PBEsol predicts that SrFe2ZrO6 (P4/mmm) (at 12 GPa) has a net spin moment of 0.3 Bohr magnetons per atom.

GFN1-xTB (tight binding) gives ordered GaP0.6As0.4 (Cm) a bulk modulus B of 64 GPa.

PET-OMat-S (machine-learned potential) gives Cd4Bi6ICl (C2) a Hill shear modulus of 5.05 GPa, a VRH Young's modulus of 13.61 GPa, a polycrystalline Poisson's ratio ν (Hill average) of 0.348, an isotropic aggregate V_P of 1.772 km s⁻¹, a v_t (polycrystal) of 0.855 km s⁻¹ and a θ_D^el of 85.57 K.

HSE06 gives VTi2HfS8 (Pmmm) (+2% isotropic strain within the (100) plane) a net spin moment of 0.1 Bohr magnetons per atom.

PBE gives Al3CrO6 (R3) (P = 1.5 GPa) a net spin moment of 0.3 Bohr magnetons per atom.

GW (G0W0 from PBE) gives C (Fd-3m) (at 6 GPa) a calculated lowest direct bandgap of 7.404 eV. Experiment gives C (diamond, Fd-3m) at ambient pressure a smallest direct gap of 7.35 eV.

PBE predicts that ordered Hf0.2Zr0.8O2 (I4/m) (+0.5% isotropic strain within the (100) plane) has a softest optical mode frequency at q = 0 (negative if unstable) of 95.34 cm^-1.

PBEsol predicts that lautite (CuAsS) (+1.5% isotropic strain within the (001) plane) has a maximum distance from S to its first-shell neighbors of 2.288 Å and a lattice strain Δd/d_0 of the (001) planes of -1.822 %.

r2SCAN predicts that Y3In2BN6 (P4mm) has a volume per atom of 13 Å³/atom.

LDA gives ZnPbSe2 (R-3m) (remark: doubtful: it includes the strain energy of another functional's geometry) a ΔH_f of -0.4 eV atom⁻¹.

SevenNet-l3i5+D3(BJ) (machine-learned potential) predicts that Ca2TiSiO6 (P4/mmm) has a stiffness matrix element C44 of 123.8 GPa, a polycrystalline Poisson's ratio ν (Hill average) of 0.263, an isotropic aggregate V_P of 9.614 km s⁻¹, a v_t (polycrystal) of 5.449 km s⁻¹ and a θ_D^el of 825.9 K.

r2SCAN predicts that Hf3Si3N8 (R3) has a lattice parameter along the a axis of 9.183 Å, a unit-cell parameter c of 6.671 Å, a density of 7.482 g/cm³ and a mean nearest-neighbour distance of 1.795 Å.

LDA gives a 2D slab of CrAlP2S6 a density of states N(E) averaged over approximately E_F ± 0.2 eV of 0.398 states/eV per atom, a DOS spin polarization near E_F of -14.14 % and a largest single-site spin moment (m_max) of 2.026 Bohr magnetons.

SevenNet-l3i5+D3(BJ) (machine-learned potential) predicts that GaYO3 (R32) has a stiffness matrix element C44 of 57.07 GPa, a polycrystalline Poisson's ratio ν (Hill average) of 0.332, an isotropic aggregate V_P of 6.615 km s⁻¹, a v_t (polycrystal) of 3.321 km s⁻¹ and a θ_D^el of 481.2 K.

WC predicts that YLuO3 (R32) has a calculated lowest direct bandgap of 4.217 eV.

PBE+U gives MnK3B2O6 (Pnnm) a largest single-site spin moment (m_max) of 3.820 Bohr magnetons.